Computed values

According to AM05, Zr₆C₃N (space group C2) (remark: doubtful: it includes the strain energy of another functional's geometry) has an energy of mixing ΔE_mix (reference states: Zr₃N₂ and Zr₃C₂, both in space group Immm) of -14.67 meV per atom.